First-principles data

## YCo$_{2}$B$_{2}$C (space group I4/mmm)
PBEsol with the coupling to phonons results
linear specific heat coefficient: 9.91 mJ/(mol K²)